Task: estimate the transition-state theory on rev-vdW-DF2//r2SCAN+rVV10 result for the reaction O-InEt2* + H2O → O-InEt(OH)* + C2H6 (co-reactant's ligand exchange; following O-H* + InEt3 → O-InEt2* + C2H6; the grafted In is bonded to one O and one OH of the surface) on SiO2(101) (α-cristobalite, 4.9 single silanols/nm²) (slab area 1.63 nm² per cell) (remark: r2SCAN+rVV10 missed its lab check on barriers).
Answer: log10 reaction rate (s⁻¹ per free site, from the gas, 1 Torr, 100 °C) -2.0, log10 reaction rate (s⁻¹ per free site, from the gas, 1 Torr, 200 °C) -1.2, log10 reaction rate (s⁻¹ per free site, from the gas, 1 Torr, 300 °C) -0.6, log10 reaction rate (s⁻¹ per free site, from the gas, 1 Torr, 400 °C) -0.2, log10(kf/s⁻¹) at 100 °C starting from the adsorbed pre-reaction complex -0.1 and log10(kf/s⁻¹) at 200 °C starting from the adsorbed pre-reaction complex 2.5